With LDA, we obtain for Zr2Ti5N7 (R-3m) a N(E) within ~0.4 eV of E_F of 0.399 states/eV per atom.
Calculations on neutral Alᵢ in Sc₂GaAlN₄ (Pm) (32-atom supercell) with LDA yield a computed max. energy gap near E_F of 1.576 eV and a computed energy of the lowest unoccupied state relative to the highest occupied state of 0.000 eV.
With r2SCAN, we obtain for a (1 0 0)-oriented surface of Zr₂Co₂Al (P4/mbm) (film 3.4 angstroms in thickness) a N(E) within ~0.2 eV of E_F of 0.618 states/eV per atom.
With r²SCAN+rVV10, we obtain for Ti4V2C3N3 (P3m1) an E_form of -1.38 eV atom⁻¹.
Calculations on Fe3Pd4Ni (I4/mmm) with BEEF-vdW yield a net spin moment of 1.37 Bohr magnetons per atom.
Calculations on AuIn2 (Fm-3m) with HSE06 yield a N(E) within ~0.4 eV of E_F of 0.280 states/eV per atom.
With PBEsol, we obtain for Sb_Fe in FePt₃ (P4/mmm) (on 1 of 8 sublattice sites) a substitution energy of 0.18 eV.
Calculations on neutral V_Cd (next to 4 Te) in Cd₄Zn₃Se₂Te₅ (R3m) (42-atom supercell) with PBE0 (remark: doubtful) yield a total spin moment per cell of 0.000 μ_B.
With LDA, we obtain for a (10-10)-oriented surface of Mn₅Rh (P-62m) (film 3.8 angstroms in thickness) (remark: doubtful: the cells may differ in a second way, such as a distortion that only some of them made, so their differences needn't come from the stated change) a N(E) within ~0.2 eV of E_F of 1.279 states/eV per atom, a spin polarization P close to the Fermi level of 23.80 % and a maximum local spin moment of 3.672 μ_B.
With DD-PBE0, we obtain for K substituting for Rb in RbCuO (I4/mmm) (1 in 12) a computed max. energy gap near E_F of 3.765 eV and a computed energy of the lowest unoccupied state relative to the highest occupied state of 3.765 eV.
With HSE06, we obtain for a (0 0 1)-oriented surface of In₂ZrCl₆ (C2/m) (film 11.5 angstroms in thickness) a VBM depth below vacuum of 7.17 eV.
Calculations on InAl₂GaP₃Sb (Pm) with PBEsol yield an isotropic aggregate V_P of 5.438 km/s, a speed of sound (shear waves, polycrystal) of 3.025 km/s and a Debye temperature from elastic wave velocities of 349.8 K.